Computed values

monoclinic ZrO2 in P21/c, Ta on Zr's site next to interstitial O, charge 0, spin 1/2, about C1 symmetry, nucleus: O with 1 O at 2.03 Å and 3 Zr at 2.10 to 2.21 Å, 2.03 Å from the atom with the most spin
functional: DD-PBE0 on HSE06 geometries
remark: this charge is never the stable one
¹⁷O Fermi contact term: -48.0 MHz
A_dip(¹⁷O) (A∥ = A_iso + 2A_dip): -67.2 MHz
e²qQ/h for ¹⁷O: -4.30 MHz
net spin within the atom's Voronoi cell: 0.401 electrons

cluster of 6 Nb atoms on a WSe₂ monolayer, most stable configuration found, no reaction with the surface
functional: rev-vdW-DF2
remark: the same calculation in r2SCAN+rVV10 missed its lab check; the intact adatom is only metastable
binding energy per atom relative to isolated adatoms (positive = bound): 2.95 eV
detachment energy of one atom to an isolated adatom: 3.78 eV